Calculated properties

* BaCuScSe3 (space group Cmcm): r2SCAN meta-GGA crystal density 5.54 g/cm³, energy above the lowest-energy combination of other phases -57 meV per atom, cohesive energy (E_coh) 4.66 eV per atom
* Mn2B (space group P4/nmm): r2SCAN meta-GGA crystal density 5.98 g/cm³, energy above the lowest-energy combination of other phases 273 meV per atom, cohesive energy (E_coh) 4.26 eV per atom, DOS at EF 0.58 per eV per atom; vs experimental value: Mn2B (tetragonal, I4/mcm): density 7.18 g/cm³ (theoretical density from lattice)